Calculated properties

At the r2SCAN level, MgCa (Pm-3m, no. 221) shows a longitudinal speed of sound in a polycrystal of 5.324 km/s, a transverse speed of sound in a polycrystal of 3.105 km/s and an elastic Debye temperature of 325.1 K.
According to r2SCAN, Cr<sub>3</sub>Sn (Pm-3n, no. 223) has a longitudinal speed of sound in a polycrystal of 6.349 km/s, a transverse speed of sound in a polycrystal of 3.319 km/s and an elastic Debye temperature of 465.3 K.
According to PBEsol, SnVF<sub>5</sub> (Immm, no. 71) (ferromagnetic configuration) has a longitudinal speed of sound in a polycrystal of 5.236 km/s, a transverse speed of sound in a polycrystal of 2.433 km/s and an elastic Debye temperature of 323.5 K.
According to PBEsol, Zr<sub>5</sub>CrN<sub>6</sub> (C2/m, no. 12) (remark: not the ground state) has a longitudinal speed of sound in a polycrystal of 7.996 km/s, a transverse speed of sound in a polycrystal of 4.554 km/s and an elastic Debye temperature of 671.2 K.
At the r2SCAN level, Ba2RuZnO6 (I4/mmm) (on the lattice of Sr2RuZnO6) shows a longitudinal speed of sound in a polycrystal of 6.492 km/s, a transverse speed of sound in a polycrystal of 3.390 km/s and an elastic Debye temperature of 490.3 K.
At the PBEsol level, Pt2Pd3Ni3 (Pmmm) (on the lattice of Fe2Pd3Ni3) shows a longitudinal speed of sound in a polycrystal of 5.562 km/s, a transverse speed of sound in a polycrystal of 2.691 km/s and an elastic Debye temperature of 389.3 K.
According to PET-OMat-S (machine-learned potential), Zr4Ni7Ge6 (Im-3m) has a longitudinal speed of sound in a polycrystal of 5.395 km/s, a transverse speed of sound in a polycrystal of 2.743 km/s and an elastic Debye temperature of 373.5 K.
At the PBEsol level, Ni<sub>3</sub>Co<sub>3</sub>Ga<sub>2</sub> (Pmmm, no. 47) shows a longitudinal speed of sound in a polycrystal of 5.725 km/s, a transverse speed of sound in a polycrystal of 2.800 km/s and an elastic Debye temperature of 420.5 K.
According to PBEsol, WCo<sub>7</sub> (Fm-3m, no. 225) has a longitudinal speed of sound in a polycrystal of 6.021 km/s, a transverse speed of sound in a polycrystal of 3.215 km/s and an elastic Debye temperature of 482.7 K.
At the LDA level, full-Heusler TiFe2Ge (Fm-3m) shows a longitudinal speed of sound in a polycrystal of 7.201 km/s, a transverse speed of sound in a polycrystal of 4.079 km/s and an elastic Debye temperature of 600.6 K.
At the PET-OMat-S (machine-learned potential) level, Cr<sub>2</sub>Os (Fd-3m, no. 227) shows a longitudinal speed of sound in a polycrystal of 5.785 km/s, a transverse speed of sound in a polycrystal of 3.031 km/s and an elastic Debye temperature of 436.7 K.
At the PBEsol level, TiNbCo<sub>2</sub>Cu (P4<sub>2</sub>/mnm, no. 136) shows a longitudinal speed of sound in a polycrystal of 5.769 km/s, a transverse speed of sound in a polycrystal of 2.664 km/s and an elastic Debye temperature of 377.9 K.
At the optB88-vdW level, LiVPtZn (F-43m, no. 216) shows a longitudinal speed of sound in a polycrystal of 4.797 km/s, a transverse speed of sound in a polycrystal of 2.499 km/s and an elastic Debye temperature of 347.9 K.
According to SevenNet-0 (machine-learned potential), TiFe2Ga (Fm-3m) (remark: doubtful: the cell is unstable against strain in DFT) has a longitudinal speed of sound in a polycrystal of 5.465 km/s, a transverse speed of sound in a polycrystal of 2.397 km/s and an elastic Debye temperature of 348.6 K.
At the PET-OMat-S (machine-learned potential) level, Mg<sub>2</sub>SiSe<sub>4</sub> (Fd-3m, no. 227) shows a longitudinal speed of sound in a polycrystal of 4.948 km/s, a transverse speed of sound in a polycrystal of 2.752 km/s and an elastic Debye temperature of 322.0 K.
According to MACE-MPA-0 (machine-learned potential), HgIn<sub>2</sub>O<sub>4</sub> (Fd-3m, no. 227) has a longitudinal speed of sound in a polycrystal of 4.370 km/s, a transverse speed of sound in a polycrystal of 1.984 km/s and an elastic Debye temperature of 270.5 K.
At the PBEsol level, TaNbCo<sub>3</sub>Ni<sub>3</sub> (Amm2, no. 38) shows a longitudinal speed of sound in a polycrystal of 6.047 km/s, a transverse speed of sound in a polycrystal of 3.203 km/s and an elastic Debye temperature of 469.7 K.
At the MACE-MPA-0 (machine-learned potential) level, LiZrPdIn (P-43m, no. 215) shows a longitudinal speed of sound in a polycrystal of 4.247 km/s, a transverse speed of sound in a polycrystal of 2.345 km/s and an elastic Debye temperature of 297.8 K.
At the PET-OMat-S (machine-learned potential) level, Hf<sub>3</sub>Al (Pm-3n, no. 223) shows a longitudinal speed of sound in a polycrystal of 4.010 km/s, a transverse speed of sound in a polycrystal of 2.220 km/s and an elastic Debye temperature of 268.6 K.
At the PET-OMat-S (machine-learned potential) level, Ta<sub>12</sub>NiRh<sub>3</sub> (Fm-3, no. 202) shows a longitudinal speed of sound in a polycrystal of 4.499 km/s, a transverse speed of sound in a polycrystal of 2.318 km/s and an elastic Debye temperature of 300.4 K.
According to PET-OMat-S (machine-learned potential), RhNi<sub>7</sub> (Fm-3m, no. 225) has a longitudinal speed of sound in a polycrystal of 5.884 km/s, a transverse speed of sound in a polycrystal of 3.172 km/s and an elastic Debye temperature of 470.0 K.
According to r2SCAN, NiPd2Fe (P4/mmm) has a longitudinal speed of sound in a polycrystal of 5.393 km/s, a transverse speed of sound in a polycrystal of 2.784 km/s and an elastic Debye temperature of 392.0 K.
At the MACE-MPA-0 (machine-learned potential) level, TiNbMn<sub>4</sub> (F-43m, no. 216) shows a longitudinal speed of sound in a polycrystal of 5.625 km/s, a transverse speed of sound in a polycrystal of 2.697 km/s and an elastic Debye temperature of 384.2 K.
According to PET-OMat-S (machine-learned potential), Mo<sub>4</sub>Co<sub>4</sub>SiGe<sub>3</sub> (P-43m, no. 215) has a longitudinal speed of sound in a polycrystal of 5.632 km/s, a transverse speed of sound in a polycrystal of 2.756 km/s and an elastic Debye temperature of 375.2 K.
Experiment gives Cu (Fm-3m) a longitudinal speed of sound of 4.76 km/s (293 K, ultrasonic), a transverse speed of sound of 2325 m/s, or 2.325 km/s (fcc) and a Debye temperature of 343 K (fcc). According to EAM (force field), Cu (copper) (Fm-3m, no. 225) has a longitudinal speed of sound in a polycrystal of 4.735 km/s, a transverse speed of sound in a polycrystal of 2.273 km/s and an elastic Debye temperature of 334.1 K.
According to MACE-MPA-0 (machine-learned potential), CoF<sub>3</sub> (cobalt(III) fluoride) (Pm-3m, no. 221) has a longitudinal speed of sound in a polycrystal of 5.651 km/s, a transverse speed of sound in a polycrystal of 2.929 km/s and an elastic Debye temperature of 400.5 K.
At the PBEsol level, Ca<sub>8</sub>Cu (Fm-3m, no. 225) shows a longitudinal speed of sound in a polycrystal of 4.201 km/s, a transverse speed of sound in a polycrystal of 2.297 km/s and an elastic Debye temperature of 227.5 K.
At the PET-MAD-S 1.6 (machine-learned potential) level, ZrIn6 (Fm-3m) shows a longitudinal speed of sound in a polycrystal of 3.315 km/s, a transverse speed of sound in a polycrystal of 1.770 km/s and an elastic Debye temperature of 200.8 K.
According to PET-MAD-S 1.6 (machine-learned potential), KBaP (F-43m, no. 216) has a longitudinal speed of sound in a polycrystal of 3.694 km/s, a transverse speed of sound in a polycrystal of 1.984 km/s and an elastic Debye temperature of 198.3 K.
At the MACE-MPA-0 (machine-learned potential) level, Cu<sub>7</sub>Fe (Fm-3m, no. 225) (remark: not the ground state) shows a longitudinal speed of sound in a polycrystal of 4.744 km/s, a transverse speed of sound in a polycrystal of 2.298 km/s and an elastic Debye temperature of 334.7 K.
According to PET-OMat-S (machine-learned potential), MnNiSn (F-43m, no. 216) has a longitudinal speed of sound in a polycrystal of 4.265 km/s, a transverse speed of sound in a polycrystal of 2.085 km/s and an elastic Debye temperature of 271.1 K.
When unstrained CdO (NaCl type, Fm-3m) is measured, the Debye temperature is 255 K (298 K, diffraction, X-ray Debye-Waller factors). According to PET-OMat-S (machine-learned potential), CdO (cadmium(II) oxide) (Fm-3m, no. 225) (cell parameters taken from CaO) has a longitudinal speed of sound in a polycrystal of 4.581 km/s, a transverse speed of sound in a polycrystal of 2.247 km/s and an elastic Debye temperature of 310.5 K.